DFT results

[r2SCAN+D4] BaBePH (space group P3m1): volume per atom = 17.2 Å³ per atom
[HSE06] intermetallic Nb₅W₃ (space group Cmmm): volume per atom = 16.9 Å³ per atom
[HSE06] La2Sc2N2O3 (space group Cm): volume per atom = 15.8 Å³ per atom
[PET-OMAD-S+D3(BJ) (machine-learned potential)] ordered ZrS₀.₅Se₁.₅ (space group Pmn2₁): volume per atom = 22.5 Å³ per atom
[PET-OMat-S (machine-learned potential)] YTi2Al4 (space group I4/mmm): volume per atom = 18.4 Å³ per atom
[r2SCAN] MoW5Fe2S8 (space group P1): volume per atom = 17.0 Å³ per atom
[r2SCAN+D3(BJ)] Mg₄AlGa₃S₁₀ (magnesium aluminum gallium sulfide) (space group Cm): volume per atom = 19.7 Å³ per atom
[r2SCAN] intermetallic ZrRuAl (space group P6̄2m): volume per atom = 17.0 Å³ per atom
[r2SCAN] intermetallic Ti₄Ni₅Ag₃Al₄ (space group P4̄3m): volume per atom = 14.0 Å³ per atom
[PBEsol] Ag₂CdGeTeS₃ (space group P1): volume per atom = 24.2 Å³ per atom
[r2SCAN] Ag₂ZnF₅ (silver zinc fluoride) (space group Cmcm): volume per atom = 15.4 Å³ per atom
[vdW-DF3-opt2] Sc₄Sb₂PS (space group Cmmm): volume per atom = 21.7 Å³ per atom
[PBEsol] intermetallic Ta₈NbV₅ (space group Pm): volume per atom = 16.0 Å³ per atom
[SevenNet-0 (machine-learned potential)] ordered Ga₀.₇₅Al₀.₂₅As (space group P3m1): volume per atom = 23.8 Å³ per atom
[PET-OMAD-S (machine-learned potential)] Al₂In₃NAs₃Sb (space group Cm): volume per atom = 23.7 Å³ per atom
[MACE-MPA-0 (machine-learned potential)] HfPt8 (space group C2/m): volume per atom = 16.0 Å³ per atom